Ba4AsS2Br (P2/m) | r2SCAN+rVV10 | effective mass of holes in the b direction: 0.31 m_0 | effective hole mass 2° away from the [101] direction: 1.2 m_0 | effective hole mass 2° away from the [10−1] direction: 7.4 m_0
AgCu2TaSe4 (P-42m) | r2SCAN+rVV10 | hole effective mass in the ab plane: 1.1 m_0 | hole effective mass along the c axis: 0.52 m_0
C10H16B2N2O2 (C2/c) | r2SCAN+rVV10 | mh at 6° to [001]: 3.9 m_0 | mh at 6° to the (100) plane normal: 15 m_0 | effective mass of holes in the b direction: 17 m_0
BaLa2F8 (C2/m) | r²SCAN | mh at 12° to [001]: 1.3 m_0 | mh at 12° to the (100) plane normal: 8.1 m_0
CsP5 (Pmc21) | r2SCAN+rVV10 | hole effective mass along the c axis: 2.5 m_0 | a-axis hole effective mass: 2.8 m_0 | effective mass of holes in the b direction: 36 m_0
ordered Cs0.5Li0.5ClF4 (C2/m) | r²SCAN | mh* (4° from a): 5.8 m_0 | effective mass of holes in the b direction: 15 m_0 | hole effective mass at 4° from the normal to the ab plane: 25 m_0
Ag3UCl8 (C222) | r2SCAN+U | effective mass of holes in the b direction: 1.8 m_0 | hole effective mass along the c axis: 3.7 m_0 | a-axis hole effective mass: 14 m_0
Mn(HF2)F3 (C2/c) | r2SCAN+U+rVV10 | mh at 10° to the (100) plane normal: 4.2 m_0 | effective mass of holes in the b direction: 7.1 m_0 | mh at 10° to [001]: 24 m_0